Scandium-site silver (Ag_Sc) in discandium carbide (space group No. 164) (5.56% Ag) was studied in r²SCAN+SOC, where its density of states within about 0.4 eV of the Fermi level equals 0.635 states/eV per atom.
Platinum-site gold (Au_Pt) in fluorite-type Sn2Pt (1 in 8) was studied in r²SCAN+rVV10, where its substitution energy equals 1.35 eV.
A neutral zirconium-on-hafnium antisite defect (Zr_Hf) in Zr6HfMg (space group No. 123) (32-atom cell, from the pure elements) was studied in r²SCAN+D3(BJ)+SOC, where its formation energy equals 0.03 eV.
Within r²SCAN, nickel-site niobium (Nb_Ni) in wolframite-type nickel molybdate (1 in 4) (remark: not the ground state; doubtful) is found to have a substitution energy of -3.05 eV.
The (110) surface of PbCO2Cl (space group C2/m) (8.3 Å film) was studied in HSE, where its calculated smallest direct gap equals 4.768 eV.
AlNiRhY2 (space group No. 44) was studied in PET-OMat-S (machine-learned potential), where its bulk modulus equals 96 GPa.
Within SevenNet-0 (machine-learned potential), substitutional chlorine (Cl_Si) (site 1 of 3) in open-framework silicon (Si24) (1 in 60) is found to have a substitution energy of -0.29 eV.
Within MS-B86bl, germanium-site aluminum (Al_Ge) in GaZn2Ru4Ge (space group No. 123) (1 in 4) (remark: doubtful: it includes the strain energy of another functional's geometry) is found to have a substitution energy of -0.36 eV.
Within r²SCAN+D3(BJ)-ATM, mercury-site indium (In_Hg) in HgGeF6 (space group No. 148) (1 in 4) is found to have a calculated widest gap near the Fermi level of 3.168 eV and a calculated gap between filled and empty levels of 0.000 eV.
Within r²SCAN, a neutral oxygen interstitial (O_i) in Sn3PbSe4 (space group No. 65) (32-atom cell, from the pure elements) is found to have a formation energy of -0.91 eV.
a (110)-oriented In6P2As3Sb surface (space group No. 10) (3.4 Å film) was studied in HSE (remark: doubtful: this k-mesh is coarse for a metal), where its ionization potential equals 4.69 eV.
a (11-20)-oriented ZnCaSi surface (space group No. 194) (8.4 Å film) was studied in HSE (remark: doubtful: this k-mesh is coarse for a metal), where its ionization potential equals 3.85 eV.